Calculations on orthorhombic BiB3O6 with a calculation of effective masses (r²SCAN on HSE06's structure, without spin-orbit coupling) (remark: or more) yield a hole mass in the heaviest direction of 50 mₑ.
With r2SCAN meta-GGA, we obtain for ZnBeS2 (Pmn21) (remark: or more) a hole mass in the heaviest direction of 50 mₑ.
Calculations on Ba7S3F8 (R-3m) with r²SCAN+rVV10 (remark: or more) yield a hole mass in the heaviest direction of 50 mₑ.
Calculations on Al2Se3 (Cc) with r2SCAN meta-GGA yield a hole mass in the heaviest direction of 5.05 mₑ, a holes' distance to the next band at their edge of 0.91 eV, a holes' least distance to the next band, among the states near their edge of 0.59 eV and a distance from the holes' edge to the other spin's of 0.00 eV.
With r2SCAN meta-GGA, we obtain for GaAgSi3H2Br3 (P-1) (remark: or more) a hole mass in the heaviest direction of 50 mₑ.
Calculations on Ga6AgBr6Cl5 (P1) with r2SCAN meta-GGA yield a hole mass in the heaviest direction of 3.52 mₑ, a holes' distance to the next band at their edge of 0.87 eV, a holes' least distance to the next band, among the states near their edge of 0.72 eV and a distance from the holes' edge to the other spin's of 0.00 eV.
Calculations on Al6Be8Mg3Ge2N16 (P-3m1) with r2SCAN meta-GGA (remark: or more) yield a hole mass in the heaviest direction of 50 mₑ.
Calculations on Pr4PdO7 (C2/m) with r²SCAN+rVV10 (remark: or more) yield a hole mass in the heaviest direction of 50 mₑ.
Calculations on Zr2PdZn11Ba12S28 (Fmm2) with r2SCAN meta-GGA yield a hole mass in the heaviest direction of 37.82 mₑ, a holes' distance to the next band at their edge of 0.10 eV, a holes' least distance to the next band, among the states near their edge of 0.07 eV and a distance from the holes' edge to the other spin's of 0.00 eV.
Calculations on Ag3InF6 (P-31c) with r²SCAN+rVV10 (remark: or more) yield a hole mass in the heaviest direction of 50 mₑ.
Calculations on GaScAgYO5 (P31m) with r2SCAN meta-GGA (remark: or more) yield a hole mass in the heaviest direction of 50 mₑ.
With r²SCAN+rVV10, we obtain for BeCdTe2 (Pna21) a hole mass in the heaviest direction of 1.11 mₑ, a holes' distance to the next band at their edge of 0.03 eV, a holes' least distance to the next band, among the states near their edge of 0.00 eV and a distance from the holes' edge to the other spin's of 0.00 eV.
With r2SCAN meta-GGA, we obtain for Mg11ZnP4N4 (P1) a hole mass in the heaviest direction of 1.24 mₑ, a holes' distance to the next band at their edge of 0.12 eV, a holes' least distance to the next band, among the states near their edge of 0.07 eV and a distance from the holes' edge to the other spin's of 0.00 eV.
Calculations on Be6Mg2Te3Se5 (Pm) with r²SCAN+rVV10 yield a hole mass in the heaviest direction of 1.71 mₑ, a holes' distance to the next band at their edge of 0.07 eV, a holes' least distance to the next band, among the states near their edge of 0.04 eV and a distance from the holes' edge to the other spin's of 0.00 eV.
Calculations on Rb4Bi2Si2O13C2 (C2) with r²SCAN+rVV10 (remark: or more) yield a hole mass in the heaviest direction of 50 mₑ.
Calculations on ZnGa2SiN4 (Pmn21) with r2SCAN meta-GGA yield a hole mass in the heaviest direction of 1.92 mₑ, a holes' distance to the next band at their edge of 0.42 eV, a holes' least distance to the next band, among the states near their edge of 0.00 eV and a distance from the holes' edge to the other spin's of 0.00 eV.
With a calculation of effective masses (r²SCAN on HSE06's structure, without spin-orbit coupling), we obtain for Be2Si3CN4 (P-4m2) (remark: or more) a hole mass in the heaviest direction of 50 mₑ.
With a calculation of effective masses (r²SCAN on HSE06's structure, without spin-orbit coupling), we obtain for Sr3ONF (Pnma) (remark: or more) a hole mass in the heaviest direction of 50 mₑ.
Calculations on SrNa2TeI2 (Pmmn) with r²SCAN+rVV10 (remark: or more) yield a hole mass in the heaviest direction of 50 mₑ.
With r2SCAN meta-GGA, we obtain for Ag31SbO16N16S8 (P1) a hole mass in the heaviest direction of 24.13 mₑ, a holes' distance to the next band at their edge of 0.70 eV, a holes' least distance to the next band, among the states near their edge of 0.44 eV and a distance from the holes' edge to the other spin's of 0.00 eV.
With r2SCAN meta-GGA, we obtain for WSn4Ti15O40 (P1) (remark: or more) a hole mass in the heaviest direction of 50 mₑ.
Calculations on Al3AgAsPS2 (Pmc21) with r2SCAN meta-GGA (remark: or more) yield a hole mass in the heaviest direction of 50 mₑ.